Simulation summary

An In atom (neighbours O at 2.15, 2.16, 2.25, 2.34 and 2.42 Å; H at 1.79 Å; nearest metal Zn at 3.06 Å; 1.79 Å from the defect) at an O vacancy holding one H (charge -1; as H on metal; the missing O was bonded to 1 In, 1 Ga and 1 Zn; nearest metals In at 1.8 Å, Zn at 1.9 Å, Ga at 2.1 Å, In at 2.7 Å and In at 3.5 Å) in glassy InGaZnO4 was studied in LAK on r2SCAN geometries (remark: such values missed their lab check, which had only other elements; a learned potential made the glass; it may ionize in a larger cell; metals trap two of the electrons, and in HSE06 such forms are almost never as stable as charge +1), where its ¹¹⁵In quadrupolar coupling constant C_Q equals -223 MHz and its EFG tensor asymmetry equals 0.52.
The reaction O-Sn(NMe2)3* + O3 → O-Sn(NMe2)2(NMeCH2-OOOH)* (oxidant's insertion; following O-H* + Sn(NMe2)4 → O-Sn(NMe2)3* + HNMe2; the grafted Sn is bonded to one O of the surface) on α-cristobalite SiO2(101) with 4.9 single Si-OH groups per nm² (surface supercell of 1.63 nm²) was studied in r2SCAN+rVV10, where its formed C-O bond length in the final state (FS) equals 1.49 angstrom and its formed H-O bond length in the final state (FS) equals 0.98 angstrom.
Within RPBE//rev-vdW-DF2, the step in which surface-bound cyclopentadienyl reacts with one O adatom to leave the CCHCHCHCH ring and OH bound to Ru(0001) (remark: not checked against measurements) is found to have a reaction energy E_rxn, non-interacting separate adsorbates of 1.06 eV.
The reaction GeH2* → Ge* + H2(g) (elimination from an adsorbed fragment; the group's H leaves with one of its own H atoms) bridging neighbouring atoms of two dimers in one row (Si and Si) on 2×1-reconstructed Si(001), otherwise H-terminated (surface supercell of 2.36 nm²) was studied in transition-state theory on ωB97M-V//r2SCAN+rVV10 with a CCSD(T) cluster correction (remark: not checked against measurements), where its log k (base 10, s⁻¹), 400 °C equals 0.9, its log k (base 10, s⁻¹), 600 °C equals 3.9, its log k (base 10, s⁻¹), 800 °C equals 5.8 and its log k (base 10, s⁻¹), 1000 °C equals 7.1.
Interstitial Ag in monoclinic hafnia in P21/c (M_tot = 0 μ_B at q = +1, M_tot = 1 μ_B at q = 0) was studied in DD-r2SCAN (remark: one charge is never the lowest (negative U); from an extrapolated curve; such barriers missed their lab check, and real ones can be far lower), where its classical electron capture barrier at charge +1 from the configuration coordinate diagram equals 0.00 eV and its electron capture barrier from Marcus theory (initial charge state +1) equals 0.00 eV.